DFT results

amorphous In-Zn oxide (In:Zn = 1:1), O atom (neighbours Zn at 1.90 Å (which has 4 O), Zn at 1.96 Å (4 O), In at 2.18 Å (5 O), In at 2.44 Å (6 O); 1.56 Å from the defect) at an O vacancy (charge +2; the missing O was bonded to 3 In and 2 Zn; nearest metals In at 2.0 Å, In at 2.4 Å, Zn at 2.5 Å, Zn at 2.7 Å and In at 2.7 Å), 1 eV broadening, energy scale calibrated to ZnO's measured peak by LAK with a full core hole on r2SCAN geometries (remark: such values missed their lab check; a learned potential made the glass) → O K-edge XANES onset energy at σ = 0.25 Mb 531.54 eV, center of mass of the O K-edge XAS spectrum between 528 and 548 eV 538.28 eV, energy of the 1st of 2 peaks in the oxygen K-edge X-ray absorption spectrum 533.0 eV, O K-edge absorption peak energy (2nd of 2 peaks) 537.6 eV
amorphous 4:1:1 indium-gallium-zinc oxide, O atom (neighbours Ga at 1.95 Å (which has 5 O), In at 2.15 Å (6 O), In at 2.19 Å (5 O), In at 2.31 Å (6 O)), quenched sample no. 2, free of defects, convolved with a 1 eV broadening function, energies calibrated on the observed peak of ZnO by r2SCAN with half a core hole (remark: such values missed their lab check; a learned potential made the glass) → O K-edge XANES onset energy at σ = 0.25 Mb 531.93 eV, center of mass of the O K-edge XAS spectrum between 528 and 548 eV 538.58 eV, energy of the 1st of 2 peaks in the oxygen K-edge X-ray absorption spectrum 533.5 eV, O K-edge absorption peak energy (2nd of 2 peaks) 539.7 eV
amorphous InGaZnO4 of low density (4.75 g/cm³), O atom (of those within 4 Å) whose 1s level changes most at an O vacancy (charge 0) by r2SCAN with half a core hole (remark: such values missed their lab check; a learned potential made the glass; some sites aren't minima in HSE06; some sites include a lasting rearrangement of the glass) → mean O K-edge absorption onset over 15 sites (cross-section threshold 0.25 Mb, 1 eV broadening, calibrated to the measured ZnO peak) 531.47 eV, min E_onset of the O K edge (15 sites, σ_abs = 0.25 Mb, broadening 1 eV, aligned to exp. ZnO peak) 530.81 eV, max E_onset of the O K edge (15 sites, σ_abs = 0.25 Mb, broadening 1 eV, aligned to exp. ZnO peak) 532.15 eV, standard deviation (1σ) of the O K-edge absorption onset over 15 sites 0.41 eV, site-averaged oxygen K-edge X-ray absorption onset for the 3 atoms bound to 2 indium and 1 gallium (taken at 0.25 Mb after 1 eV broadening and calibration to the experimental peak of ZnO) 531.61 eV, O K-edge XAS onset energy averaged over the 4 sites coordinated by 1 In, 1 Ga and 1 Zn (at a cross section of 0.25 Mb, broadened by 1 eV, aligned to the experimental ZnO peak) 531.18 eV
amorphous In-Ga-Zn oxide (In:Ga:Zn = 1:1:2), O atom (neighbours Zn at 1.84 Å (which has 3 O), Zn at 1.95 Å (4 O), Zn at 2.16 Å (5 O), In at 2.21 Å (6 O)), defect-free, quenched sample 1, 1 eV broadening, energy scale calibrated to ZnO's measured peak by r2SCAN with half a core hole (remark: such values missed their lab check; a learned potential made the glass) → O K-edge XANES onset energy at σ = 0.25 Mb 531.88 eV, center of mass of the O K-edge XAS spectrum between 528 and 548 eV 538.99 eV, energy of the 1st of 4 peaks in the oxygen K-edge X-ray absorption spectrum 533.8 eV, O K-edge absorption peak energy (2nd of 4 peaks) 537.8 eV, energy position of peak 3 of 4 in the O K-edge absorption spectrum 539.8 eV, X-ray absorption peak energy Ep (O K edge, 4th of 4 peaks) 545.6 eV
amorphous 4:2:3 indium-gallium-zinc oxide, O atom (neighbours Zn at 1.93 Å (which has 4 O), Zn at 2.01 Å (4 O), In at 2.17 Å (6 O), In at 2.24 Å (6 O)), quenched sample no. 1, free of defects, convolved with a 1 eV broadening function, energies calibrated on the observed peak of ZnO by r2SCAN with half a core hole (remark: such values missed their lab check; a learned potential made the glass) → O K-edge XANES onset energy at σ = 0.25 Mb 531.80 eV, center of mass of the O K-edge XAS spectrum between 528 and 548 eV 538.57 eV, energy of the 1st of 2 peaks in the oxygen K-edge X-ray absorption spectrum 534.3 eV, O K-edge absorption peak energy (2nd of 2 peaks) 536.8 eV
amorphous In2O3 (a-In2O3), O atom (neighbours In at 2.05 Å (which has 4 O), In at 2.12 Å (6 O), In at 2.20 Å (5 O); 2.12 Å from the defect) at an O vacancy (charge +2; the missing O was bonded to 4 In; nearest metals In at 2.2 Å, In at 2.5 Å, In at 2.9 Å, In at 3.0 Å and In at 3.6 Å), spectral broadening 1 eV, measured ZnO peak used as the energy calibration standard by LAK with a full core hole on r2SCAN geometries (remark: such values missed their lab check; a learned potential made the glass) → O K-edge XANES onset energy at σ = 0.25 Mb 531.10 eV, center of mass of the O K-edge XAS spectrum between 528 and 548 eV 538.17 eV, energy of the 1st of 3 peaks in the oxygen K-edge X-ray absorption spectrum 532.7 eV, O K-edge absorption peak energy (2nd of 3 peaks) 537.9 eV, energy position of peak 3 of 3 in the O K-edge absorption spectrum 546.5 eV
amorphous 1:1:4 indium-gallium-zinc oxide, O atom (neighbours Ga at 1.86 Å (which has 4 O), Ga at 1.91 Å (4 O), Zn at 2.06 Å (4 O)), quenched sample no. 3, free of defects, convolved with a 1 eV broadening function, energies calibrated on the observed peak of ZnO by r2SCAN with half a core hole (remark: such values missed their lab check; a learned potential made the glass) → O K-edge XANES onset energy at σ = 0.25 Mb 532.76 eV, center of mass of the O K-edge XAS spectrum between 528 and 548 eV 538.71 eV, energy of the absorption maximum in the single-peaked O K-edge spectrum 537.7 eV
amorphous In-Ga-Zn oxide (In:Ga:Zn = 1:3:2), O atom (neighbours Ga at 1.83 Å (which has 4 O), Ga at 1.89 Å (4 O), Zn at 2.01 Å (4 O)), defect-free, quenched sample 4, 1 eV broadening, energy scale calibrated to ZnO's measured peak by LAK with a full core hole on r2SCAN geometries (remark: such values missed their lab check; a learned potential made the glass) → O K-edge XANES onset energy at σ = 0.25 Mb 532.61 eV, center of mass of the O K-edge XAS spectrum between 528 and 548 eV 538.62 eV, energy of the absorption maximum in the single-peaked O K-edge spectrum 536.6 eV